DFT results

Compound	Case	Method	Remark	Result
amorphous HfO2 with 6.7 OH per nm²	reaction [C4H10O3Si]H* + HfCp(NMe2)3 → [C4H10O3Si]Hf(C5H5)(NMe2)2* + HNMe2 (HfCp(NMe2)3 = (cyclopentadienyl)tris(dimethylamido)hafnium) at a full inhibitor layer of butyltrihydroxysilane (bound by Si(nBu)(OH)3 + OH* → SiC4H11O3* + H2O; 4.2 per nm²), 1.19 nm² cell, gas at 10 Pa	transition-state theory on optB88-vdW//r2SCAN+rVV10	not checked against measurements; from a constrained structure, not a true saddle; one patch of a glass that a learned potential made; the reference layer relaxed to a lower form; the separated products may be too high; with estimated vibrations	log10(r_net / s⁻¹) per site at 150 °C, competing reactions neglected -2.5; log10(r_net / s⁻¹) per site at 250 °C, competing reactions neglected -3.4; log10(r_net / s⁻¹) per site at 350 °C, competing reactions neglected -4.0
Ge	H at a substitutional site	DD-RSH-CAM	an unsure finite-size correction; may be too deep; a charge may not be stable; this method missed its lab check on levels	zero-phonon line for hole capture in charge state -2 0.37 eV; reorganisation energy λ for hole capture by a centre of charge -2 0.09 eV; average phonon energy ⟨ħω⟩ for hole trapping at a defect of charge -2 27 meV; lower limit of the Huang-Rhys parameter for hole capture at q = -2 3.3; classical barrier for nonradiative hole capture in charge state -2 0.23 eV; peak photon energy emitted if hole capture by the -2 charge state is radiative 0.28 eV
gaseous AsMe3	name: trimethylarsine	ωB97M-V//ωB97X-D3(BJ)	-	vertical ionization potential 8.60 eV; adiabatic ionization potential 7.96 eV
gas-phase dissociative electron attachment e⁻ + Mo(CO)(PMe3) → Mo(PMe3)⁻ + CO	-	ωB97M-V//ωB97X-D3(BJ)	not checked against measurements; far from the other functionals	0 K thermochemical threshold energy 1.21 eV
amorphous InGaZnO4 with a surface OH density of 6.9 nm⁻²	Si atom (bonded to 2 N and 2 C) of intact adsorbed SiMe2(NMe2)2, coverage 0.86 per nm²	r2SCAN+rVV10	one small patch, and a learned potential made the glass; the surface is metastable, as it has a lower form; a bond of the surface opens	length of the shortest silicon–nitrogen bond 1.75 angstrom; d_max(Si–N) 1.82 angstrom; length of the shortest silicon–carbon bond 1.85 angstrom; d_max(Si–C) 1.86 angstrom; vertical distance above the highest heavy atom of the adsorbate-free surface 2.3 angstrom
(2×1) Si(100) with Cl on every dimer atom, one each	etch step (*Ge)2SiCl2 + Cl2(g) → (*Ge)SiCl3 + *GeCl (Cl2 breaking the Si-Ge back bond; once the site has reacted with 1 Cl2; Ge in place of three of the site's Si neighbours), 1.18 nm² cell	rev-vdW-DF2//r2SCAN+rVV10	not checked against measurements; includes the strain of a crowded layer	reactant adsorption energy before reaction (negative means binding) -0.20 eV; energy change from the separated reactants to the product -2.31 eV
δ-Ni5Ga3	r2SCAN structure, axes c < a < b	HSE06	-	Sharvin conductance per unit area through the (001) plane 0.550 ×10¹⁵ S/m²; Sharvin conductance per unit area through the (100) plane 0.667 ×10¹⁵ S/m²; Sharvin conductance per unit area through the (010) plane 0.485 ×10¹⁵ S/m²; Sharvin conductance per unit area through the (110) plane 0.586 ×10¹⁵ S/m²; Sharvin conductance per unit area through the (101) plane 0.578 ×10¹⁵ S/m²; Sharvin conductance per unit area through the (011) plane 0.557 ×10¹⁵ S/m²
[1-10]-axis Σ11 (332) symmetric tilt CSL boundary with silicon solute atoms in body-centred cubic molybdenum	1.07 solute atoms per nm²	r²SCAN	this method missed its lab check	solute segregation energy from its most stable site in bulk Mo to the most favourable segregation site (negative for exothermic segregation) -0.68 eV
one added water molecule (whole or as two hydroxyls) in amorphous In-Ga oxide (In:Ga = 1:1)	at a site beside a void where it rests at charge 0 as two hydroxyls, with O bonded to Ga at 1.86 Å, In at 2.14 Å, and O bonded to Ga at 2.01 Å, In at 2.41 Å, In at 2.60 Å	r²SCAN	a learned potential made the glass; not checked against measurements, and a related check on crystals missed; one site in one model	total energy of the two-hydroxyl configuration minus that of the molecular configuration -0.61 eV
gas-phase reaction MoCl5 + cyclo[NHSiH2NHSiH2] → Mo(NHSiH2NHSiH2Cl)Cl4	second reactant: a molecular model of a silazane ring of two Si; surface modeled: silicon nitride	transition-state theory with Eckart tunneling on PBE0-D3(BJ)//ωB97X-D3(BJ)	not checked against measurements; a structure keeps a stray imaginary mode; overstated, as the saddle lies below the reactants	log10 of the high-pressure-limit rate constant (cm³ molecule⁻¹ s⁻¹) at 100 °C -9.6; log10 of the high-pressure-limit rate constant (cm³ molecule⁻¹ s⁻¹) at 200 °C -10.2; log10 of the high-pressure-limit rate constant (cm³ molecule⁻¹ s⁻¹) at 300 °C -11.1; log10 of the high-pressure-limit rate constant (cm³ molecule⁻¹ s⁻¹) at 400 °C -11.8
Rh(CH2CHCH2)3 adsorbed on Rh(111) precovered with 5.7 CO per nm²	1.57 nm² cell	RPBE//rev-vdW-DF2	the same calculation in rev-vdW-DF2 missed its lab check on clean surfaces	adsorption energy E_ads (negative = bound) -0.35 eV
aqueous reaction with reactants HF and GeHF3 and products GeF4 and H2	undissociated molecules at 1 mol/L in pure water, no explicit solvent	LC-ωPBE-D3(BJ)/SMD//B3LYP-D4	checked against only a few measurements; the continuum hydrates HF too weakly	reaction free energy at 25 °C 16.3 kJ/mol